Computed values

Crystal, Case, Method, Remark, Result
a-SiO2 (4.1 OH/nm²), "reaction O-H* + GeCl4 → O-GeCl3* + HCl, cell footprint 1.45 nm²", r2SCAN+rVV10, one patch of a glass that a learned potential made; the slab has a lower form, lower limit on the imaginary-mode wavenumber at the TS 81 cm^-1; ZPE contribution to the energy of the transition state measured from the separated reactants -0.07 eV
"(2×1)-reconstructed Si(100) with OH/H-capped dimers (one of each per dimer), every OH on the same side of the row", "etch step (*Si)2(*SiH)Si(OH) + H2O(g) + H2O(g) → (*Si)2Si(OH)2 + *SiH2 + H2O(g) (H2O breaking the Si-Si dimer bond, with a second H2O as the proton's relay), simulation cell with a 1.18 nm² cross-section parallel to the surface", r2SCAN+rVV10, -, lower bound on the imaginary frequency of the first-order saddle point 129 cm^-1